DFT results

MnNiF4 (Cmmm), Ga substituting for Ni, 1 in 4 / r2SCAN (remark: doubtful: it includes the strain energy of another functional's geometry) / substitution energy 0.2 eV
hexagonal Ag4Pt3Ir (P-6m2, No. 187) / revPBE (remark: doubtful: it includes the strain energy of another functional's geometry) / energy of mixing from IrAg and PtAg in the P-6m2 structure 26.13 meV/atom